Calculated properties

Compound & Symmetry & System & Method & Atomic volume [Å³ per atom] \\
\hline
Ti$_3$Pt$_4$ & I4/mmm & uniaxially strained by +1.6% along [100] & HSE06 & 15.9 \\
Ti$_3$Mo$_3$AgCu & R3 & - & HSE12 & 15.4 \\